First-principles data

A Fe(Cu) center (next to 3 Ca and 6 Mg) in trigonal CaMgCu (P31m, #157) (1 out of 18) was studied in r²SCAN, where its a-axis lattice constant equals 7.484 Å, its unit-cell parameter c equals 4.219 Å, its average bond length at the dopant site (9 nearest neighbors) equals 2.898 Å and its volume change per atom equals 0.274 %.